monoclinic CoSn₃Y₂ [Cm] was studied in DFT (PBEsol), where its volume equals 22 Å³ per atom.